Computed values

With SCAN, we obtain for K2TeOF4 [Cmcm] (remark: doubtful) a hole eff. mass (directional harmonic avg.) of 6.449 m_e.

With DFT-PBEsol, we obtain for ordered Cd0.5Hg0.5S [Cm] (remark: doubtful: the gap is so narrow that the bands may be inverted) a hole eff. mass (directional harmonic avg.) of 0.110 m_e.

Calculations on orthorhombic SrSnO3 [Pnma] (+1% uniaxial strain along [010]) with DFT-PBE yield a hole eff. mass (directional harmonic avg.) of 2.071 m_e, an elastic strain energy of 0.717 meV/atom and a uniaxial stress (tension positive) of 1.770 GPa.

With WC, we obtain for YSc2In2N5 [R3m] a hole eff. mass (directional harmonic avg.) of 0.418 m_e.